When PbS (phase not stated) is measured, the band gap is 0.41 eV (bulk value). When PbS (rocksalt, Fm-3m) is measured, the smallest direct gap is 0.41 eV (300 K). DFT-HSE06 gives lead sulfide (#139) a calculated smallest direct band-gap energy E_g,dir of 2.03 eV, a calculated E_g^SOC of 1.03 eV and a calculated minimum direct band gap with spin-orbit coupling of 1.65 eV.
DFT-HSE06 predicts that ZnTiSn(PO4)3 (#161) has a calculated smallest direct band-gap energy E_g,dir of 2.20 eV and a calculated E_g^SOC of 2.20 eV.
DFT-HSE06 predicts that RbSb(AsO4)2 (#147) has a calculated smallest direct band-gap energy E_g,dir of 4.60 eV, a calculated E_g^SOC of 4.41 eV and a calculated minimum direct band gap with spin-orbit coupling of 4.59 eV.
DFT-HSE06 gives Na2V(CO3)(PO4) (P21) a calculated smallest direct band-gap energy E_g,dir of 3.43 eV.